Computed values

GGA-PBEsol predicts that NbPt3 [P4/mmm] has a density of 18.22 g/cm³, a mean distance to the nearest neighbour of 2.774 Å, a lattice constant a of 2.781 Å, a lattice constant c of 7.992 Å and a mean distance from the Nb site to its 12 nearest neighbours of 2.774 Å.
r²SCAN gives As3Ga2In [Cmc21] a density of 5.400 g/cm³, a mean distance to the nearest neighbour of 2.481 Å, a lattice constant a of 4.095 Å, a lattice constant b of 21.30 Å, a lattice constant c of 6.754 Å and a mean distance from the As site to its 4 nearest neighbours of 2.520 Å.
r²SCAN predicts that Hg6S2SeTe3 [P1] has a density of 7.694 g/cm³, a mean distance to the nearest neighbour of 2.647 Å, a lattice constant a of 7.291 Å, a lattice constant b of 7.674 Å, a lattice constant c of 7.687 Å and a mean distance from Se to its 4 nearest neighbours of 2.700 Å.
r²SCAN gives ordered Cs0.75Rb0.25Te [Pm] a density of 4.617 g/cm³, a mean distance to the nearest neighbour of 3.297 Å, a lattice constant a of 6.162 Å, a lattice constant b of 5.019 Å, a lattice constant c of 11.57 Å and a β of the conventional cell of 90.91 °.